DFT results

| formula | theory | electron barrier from the first layer into the second [eV] | hole barrier from the first layer into the second [eV] | calculated first layer's gap [eV] | calculated second layer's gap [eV] |
|---|---|---|---|---|---|
| Al0.4375Ga0.5625P0.6875Sb0.3125/In0.4375Ga0.5625As0.9375P0.0625 on GaAs(001) | HSE06 with spin–orbit coupling | -0.534 | -0.107 | 1.51 | 0.868 |